Simulation summary

crystal & space group & system & method & remark & result \\
\hline
(001)-oriented Pd3BaLi9 surface & C2/m & - & DFT-r2SCAN & on the second side of (001), next to Li and Pd & barrier to splitting gaseous H2 in r2SCAN 0.218 eV; energy of H2's fragments side by side in r2SCAN -1.11 eV; transition-state energy for splitting H2 in r2SCAN 0.22 eV \\
(0001)-oriented Fe6Nb7 surface & R-3m & - & DFT-r2SCAN & - & adsorption energy of COOH by r2SCAN -2.83 eV; adsorption energy of HCOO by r2SCAN -3.95 eV; adsorption energy of COOH less that of HCOO by r2SCAN 1.119 eV \\
Ag2InBS4 & I-4 & - & DFT-r2SCAN & - & theoretical least direct gap 1.73 eV \\
CrMoB2 & Amm2 & - & DFT-r2SCAN & - & magnetic moment 0.0 μB per atom \\
α-strontium aluminate & - & - & r²SCAN, with faces that a learned potential relaxed and DFT didn't & - & formation energy of a 5 nm particle, from slabs that a learned potential relaxed and DFT didn't -3.152 eV per atom \\
CoFe6Si & R3m & - & DFT-r2SCAN & - & volume 11 Å³ per atom \\
MoZr5N6 & C2/m & - & DFT-r2SCAN & - & elongation of the equilibrium shape 1.01; flatness of the equilibrium shape 1.03; mean surface energy of the equilibrium shape 1.47 J/m²; formation energy of a 5 nm particle -1.507 eV per atom; sphericity of the equilibrium shape 0.82 \\
chalcopyrite MgGeSb2 & - & substitutional Na impurity at the Mg site & r²SCAN+rVV10, against HSE06's band edges & - & defect's donor level, below the conduction-band bottom 0.96 eV; defect's acceptor level, above the valence-band top 0.04 eV; defect's deepest level, from the nearer band edge 0.04 eV \\
RuMgLaSrO6 & P21 & - & DFT-r2SCAN & - & volume 12 Å³ per atom \\
Mg8Sc15AlO32 & R-3m & - & PBE0 & - & magnetic moment 0.0 μB per atom \\
PbPt7(SO4)8 & P-1 & - & DFT-HSE06 & - & volume 16 Å³ per atom \\
AlGaN2 & Pna21 & - & r²SCAN+rVV10 & - & density 4.78 g/cm³; cohesive energy 5.29 eV/atom \\
(210)-oriented InCu2Hf2 surface & P42/mnm & - & DFT-r2SCAN & - & surface energy 1.9 J/m² \\
ScCo2GeC & Cmcm & - & DFT-r2SCAN & - & formation energy -0.4 eV per atom \\
RuY2 & I4/mcm & - & DFT-r2SCAN & - & density 6.32 g/cm³; energy above competing phases 30 meV/atom; cohesive energy 5.14 eV/atom; states at Fermi level 0.62 per eV per atom \\
NbNiSi & Pnma & (210) surface & RPBE & on (210), with the saddle 0.29 eV below the gas & barrier to splitting gaseous H2S in RPBE 0.00 eV \\